Computed values

When ordered RuNiGe₀.₅Si₀.₅ (P4mm) is calculated with r2SCAN meta-GGA, the volume per atom is 12.7 Å3/atom.